First-principles data

We ran MACE-MPA-0+D3(BJ) (machine-learned potential) on Ga3NP2 [Imm2] (+0.8% biaxial strain in the (001) plane) and found that its strain energy Es is 0.706 meV/atom and its direction-averaged in-plane stress σip (positive for tension) is 0.833 GPa.
When ordered In0.25Ga0.75P0.75Sb0.25 [P3m1, trigonal] (biaxially strained by +1.6% in the (11-20) plane, cell otherwise fixed) is calculated with LDA, the strain energy Es is 6.178 meV/atom and the direction-averaged in-plane stress σip (positive for tension) is 2.633 GPa.
When CoNi3Ga4Ge4 [I-42m, tetragonal] (under uniaxial strain of -3.6% in the [110] direction) is calculated with PET-OMat-S (machine-learned potential), the strain energy Es is 7.992 meV/atom and the tension-positive uniaxial stress is -4.747 GPa.
When ordered Ge0.25Si0.75 [P-4m2, tetragonal] (biaxial ε∥ = +0.75%, (001) plane) is calculated with GGA-PBEsol, the strain energy Es is 1.109 meV/atom and the direction-averaged in-plane stress σip (positive for tension) is 1.178 GPa.
When Ga2Se2Te [I41md] (+4.5% biaxial strain in the (100) plane) is calculated with MS1, the strain energy Es is 19.01 meV/atom and the direction-averaged in-plane stress σip (positive for tension) is 1.992 GPa.
We ran r²SCAN on GeS2 [P3121] (-0.75% biaxial strain in the (0001) plane) and found that its strain energy Es is 0.548 meV/atom and its direction-averaged in-plane stress σip (positive for tension) is -0.515 GPa.
When brownmillerite-type Sr2In2O5 (biaxial ε∥ = +2.4%, (100) plane) is calculated with GGA-PBEsol, the strain energy Es is 8.808 meV/atom and the direction-averaged in-plane stress σip (positive for tension) is 3.755 GPa.
We ran SevenNet-l3i5 (machine-learned potential) on ordered ZrSi0.5Ge0.5O4 [I-4m2, tetragonal] (biaxially strained by +2% in the (110) plane, cell otherwise fixed) and found that its strain energy Es is 13.34 meV/atom and its direction-averaged in-plane stress σip (positive for tension) is 8.724 GPa.
When TeS2 [P-3m1, trigonal] (biaxial ε∥ = +1.5%, (0001) plane) is calculated with rev-vdW-DF2, the strain energy Es is 3.474 meV/atom and the direction-averaged in-plane stress σip (positive for tension) is 1.496 GPa.
We ran LDA on RbCa2Cl5 [Immm] (+2.4% shear strain between [010] and [100]) and found that its strain energy Es is 0.418 meV/atom and its tangential stress is 0.224 GPa.
When NaBO2 [Cmc21, orthorhombic] (+3% strain along [010], no Poisson relaxation) is calculated with GGA-PBEsol, the strain energy Es is 3.676 meV/atom and the tension-positive uniaxial stress is 2.919 GPa.
We ran r²SCAN on ordered In0.6Ga0.4P0.6Sb0.4 [R3m, rhombohedral] (under uniaxial strain of +3% in the [1-100] direction) and found that its strain energy Es is 5.753 meV/atom and its tension-positive uniaxial stress is 2.046 GPa.
When wolframite-type ScTaO4 [P2/c, monoclinic] (under uniaxial strain of -2% in the [100] direction) is calculated with GGA-PBEsol, the strain energy Es is 2.231 meV/atom and the tension-positive uniaxial stress is -3.021 GPa.
We ran GGA-PBEsol on ordered ZnYCuAs1.5P0.5 [Cm, monoclinic] (biaxial ε∥ = +2%, (001) plane) and found that its strain energy Es is 5.397 meV/atom and its direction-averaged in-plane stress σip (positive for tension) is 2.423 GPa.
We ran HSE on SrPdSb [P-6m2, hexagonal] (+3% strain along [1-100], no Poisson relaxation) (remark: doubtful) and found that its strain energy Es is 7.782 meV/atom.
When MgO2 [Pa-3] (-0.5% biaxial strain in the (001) plane) is calculated with PBEsol+D3(BJ), the strain energy Es is 0.440 meV/atom and the direction-averaged in-plane stress σip (positive for tension) is -1.534 GPa.
We ran PET-OMat-S (machine-learned potential) on β-Sn (biaxially strained by +2.4% in the (100) plane, cell otherwise fixed) and found that its strain energy Es is 9.018 meV/atom and its direction-averaged in-plane stress σip (positive for tension) is 2.064 GPa.
We ran r²SCAN on GaBP2 [P3m1, trigonal] (biaxial ε∥ = +2.4%, (10-10) plane) and found that its strain energy Es is 15.56 meV/atom and its direction-averaged in-plane stress σip (positive for tension) is 6.352 GPa.
When ordered Al0.25In0.25Ga0.5As0.75Sb0.25 [Amm2, orthorhombic] (biaxial ε∥ = +1.5%, (001) plane) is calculated with r²SCAN, the strain energy Es is 3.441 meV/atom and the direction-averaged in-plane stress σip (positive for tension) is 1.402 GPa.
We ran MACE-MPA-0 (machine-learned potential) on quaternary Heusler MnCoNiSn (biaxial ε∥ = +0.5%, (001) plane) and found that its strain energy Es is 0.221 meV/atom and its direction-averaged in-plane stress σip (positive for tension) is 0.528 GPa.
When CaS [P63/mmc] (+1% uniaxial strain along [11-20]) is calculated with r²SCAN, the strain energy Es is 0.619 meV/atom and the tension-positive uniaxial stress is 0.918 GPa.
When ordered Sc0.5In0.25Ga0.25N [Cmmm, orthorhombic] (biaxial ε∥ = +2.4%, (100) plane) is calculated with PET-MAD-S 1.6+D3(BJ) (machine-learned potential), the strain energy Es is 18.00 meV/atom and the direction-averaged in-plane stress σip (positive for tension) is 10.43 GPa.
When WO3 [P21/c] (+2.4% shear strain between [001] and [010]) is calculated with HSE (remark: doubtful), the strain energy Es is 1.592 meV/atom and the tangential stress is 1.446 GPa.
When Li2CdGeSe2Te2 [Fmm2, orthorhombic] (biaxial ε∥ = -1%, (010) plane) is calculated with LDA, the strain energy Es is 1.100 meV/atom and the direction-averaged in-plane stress σip (positive for tension) is -0.631 GPa.
We ran GGA-PBEsol on ordered Mg0.5Cd0.25Hg0.25Te [P3m1, trigonal] (biaxially strained by +2% in the (0001) plane, cell otherwise fixed) and found that its strain energy Es is 7.241 meV/atom and its direction-averaged in-plane stress σip (positive for tension) is 1.642 GPa.
We ran r2SCAN+rVV10 on HfTiS4 [P-3m1] (+3.6% biaxial strain in the (0001) plane) and found that its strain energy Es is 27.55 meV/atom and its direction-averaged in-plane stress σip (positive for tension) is 5.681 GPa.
We ran r²SCAN on B2AsSb [P-4m2, tetragonal] (under uniaxial strain of -2.25% in the [001] direction) and found that its strain energy Es is 5.387 meV/atom and its tension-positive uniaxial stress is -4.731 GPa.
We ran GGA-PBEsol on A15 V3Au [Pm-3n, cubic] (biaxial ε∥ = -1.2%, (001) plane) and found that its strain energy Es is 5.126 meV/atom and its direction-averaged in-plane stress σip (positive for tension) is -5.328 GPa.
When Na2TiTeO6 [R3, rhombohedral] (biaxially strained by -2.4% in the (0001) plane, cell otherwise fixed) is calculated with MACE-MPA-0 (machine-learned potential), the strain energy Es is 13.30 meV/atom and the direction-averaged in-plane stress σip (positive for tension) is -7.174 GPa.
We ran rVV10 on ZrW2S5Se [Cm, monoclinic] (biaxially strained by +2.25% in the (001) plane, cell otherwise fixed) and found that its strain energy Es is 7.897 meV/atom and its direction-averaged in-plane stress σip (positive for tension) is 2.527 GPa.
We ran GGA-PBEsol on ordered MgS0.5Se0.5 [R-3m, rhombohedral] (biaxial ε∥ = -3%, (0001) plane) and found that its strain energy Es is 18.26 meV/atom and its direction-averaged in-plane stress σip (positive for tension) is -5.130 GPa.
When CdCN2 [R-3m, rhombohedral] (under uniaxial strain of +0.75% in the [1-100] direction) is calculated with PET-OMat-S (machine-learned potential), the strain energy Es is 0.186 meV/atom and the tension-positive uniaxial stress is 0.571 GPa.